First-principles data

DFT (PBEsol) gives FeCo4Ga3 intermetallic [R-3m] (-3% biaxial strain in the (0001) plane) a density of states within about 0.2 eV of the Fermi level of 0.440 states/eV per atom, a spin polarisation near the Fermi level of 46.97 %, a largest spin moment on one atom of 2.656 μB, an energy relative to the unstrained cell of 28.41 meV/atom and a mean in-plane stress, positive in tension of -13.73 GPa.
r2SCAN+rVV10 predicts that AuInSn [R3m] has a density of states within about 0.2 eV of the Fermi level of 0.427 states/eV per atom.
PBEsol+D3(BJ) predicts that indium bismuthide [P4/nmm] (+4.5% biaxial strain in the (100) plane) (remark: doubtful) has a density of states within about 0.2 eV of the Fermi level of 0.315 states/eV per atom and a mean Fermi velocity of 6.251 10⁵ m/s.
WC predicts that CrRh intermetallic [Pmma] (+5.4% shear strain between [010] and [001]) has a density of states within about 0.2 eV of the Fermi level of 1.026 states/eV per atom and a mean Fermi velocity of 3.369 10⁵ m/s.
DFT (PBEsol) gives Al2B2BiInSb4 [Imm2] (+1.5% shear strain between [001] and [100]) a density of states within about 0.2 eV of the Fermi level of 0.128 states/eV per atom, an energy relative to the unstrained cell of 0.679 meV/atom and a shear stress of 0.574 GPa.
DFT-LDA gives vanadium chromium germanide (V6CrGe) [Pm-3] a density of states within about 0.2 eV of the Fermi level of 0.869 states/eV per atom.
DFT (PBEsol) predicts that FePtNi3 intermetallic [Imm2] (on the lattice of FeCoNi3) has a density of states within about 0.2 eV of the Fermi level of 1.056 states/eV per atom, a spin polarisation near the Fermi level of -53.34 % and a largest spin moment on one atom of 2.573 μB.
r2SCAN-L gives WIr5Pd2 [Fmmm] a density of states within about 0.2 eV of the Fermi level of 0.863 states/eV per atom.
MS0 gives scandium rhenium platinum silicide (Sc2RePt3Si4) [P-4m2] a density of states within about 0.2 eV of the Fermi level of 0.397 states/eV per atom.
r2SCAN+SOC predicts that Nb2V3Mo intermetallic [R-3m] (-3% biaxial strain in the (0001) plane, other dimensions held) (remark: doubtful: the average over energy may be far from the value at the Fermi level itself, and can even change the other way) has a density of states within about 0.2 eV of the Fermi level of 0.648 states/eV per atom.
DFT (PBEsol) gives TiMn2Fe5 [I4/mmm] (remark: doubtful) a density of states within about 0.2 eV of the Fermi level of 1.078 states/eV per atom, a spin polarisation near the Fermi level of -11.07 %, a largest spin moment on one atom of 1.415 μB, a magnetocrystalline anisotropy (positive for an easy axis) of 0.089 meV/atom, a magnetocrystalline anisotropy per volume (positive for an easy axis) of 1.305 MJ/m³ and an orbital moment of the most magnetic element of 0.043 μB.
MS-PBEl predicts that VRh3 intermetallic [Pm-3m] (-1.6% biaxial strain in the (001) plane) (remark: doubtful: the average over energy may be far from the value at the Fermi level itself, and can even change the other way) has a density of states within about 0.2 eV of the Fermi level of 0.504 states/eV per atom.
DFT (PBEsol) predicts that PdNi2CoIn2 intermetallic [Cmmm] has a density of states within about 0.2 eV of the Fermi level of 1.029 states/eV per atom, a spin polarisation near the Fermi level of -51.08 % and a largest spin moment on one atom of 2.055 μB.
DFT-LDA predicts that CoIrHf3Si4 [Cm] has a density of states within about 0.2 eV of the Fermi level of 0.535 states/eV per atom.
r2SCAN meta-GGA predicts that TaCoNi intermetallic [Cmcm] has a density of states within about 0.2 eV of the Fermi level of 0.716 states/eV per atom.
r2SCAN+rVV10 predicts that CaCr2In4 intermetallic [I4/mmm] (remark: not the ground state) has a density of states within about 0.2 eV of the Fermi level of 0.421 states/eV per atom, a spin polarisation near the Fermi level of -5.22 % and a largest spin moment on one atom of 3.941 μB.